HF on α-cristobalite SiO2 (101) with 4.9 F per square nanometre, adsorbed as the whole molecule, 0.61 per square nanometre; HSE06-D3//r2SCAN+rVV10 (remark: not checked against measurements); adsorption energy (negative if bound) -0.17 eV